DFT results

Q: What does r2SCAN give for LuWO4Cl (P-1, #2)?
A: The net spin moment is 0.00 μB per atom.

Q: What does r2SCAN give for Lu3Ru2Ge3 (Cmcm, #63)?
A: The net spin moment is 0.00 μB per atom.

Q: What does r2SCAN give for Ni16Ge14BAs (Pm)?
A: The net spin moment is 0.00 μB per atom.

Task: estimate the r2SCAN result for Cu8SnS6 (Pmn21).
Answer: net spin moment 0.00 μB per atom

Q: What does HSE06 give for Gd2TiO5 (P21/c, #14) (remark: the magnetic order is undecided)?
A: The net spin moment is 0.00 μB per atom.

Q: What does r2SCAN give for ScZrTa2C4 (P2/m, #10)?
A: The net spin moment is 0.00 μB per atom.

Q: What does r2SCAN give for LaTa3N6 (P21/m, #11)?
A: The net spin moment is 0.00 μB per atom.

Q: What does r2SCAN give for InTi2OTe2 (P4/mmm, #123)?
A: The net spin moment is 0.00 μB per atom.